DFT results

AlSCl$_7$ (space group Pc) by r2SCAN+rVV10 => Bader volume averaged over Al sites 4.5 Å³, Bader volume averaged over S sites 14.2 Å³, Bader volume averaged over Cl sites 31.9 Å³
Pd$_8$Ni$_2$Mg (space group P$\bar{1}$) by r2SCAN => EFG tensor eigenvalue V$_{zz}$ for Mg 0.17 ×10²¹ V/m², (V$_{xx}$ − V$_{yy}$)/V$_{zz}$ at the Mg site 0.28, size of the Mg NMR quadrupolar coupling C$_Q$ 0.835 MHz, maximum magnesium nuclear quadrupole resonance (NQR) frequency 0.247 MHz, EFG tensor eigenvalue V$_{zz}$ for Ni 1.69 ×10²¹ V/m², (V$_{xx}$ − V$_{yy}$)/V$_{zz}$ at the Ni site 0.77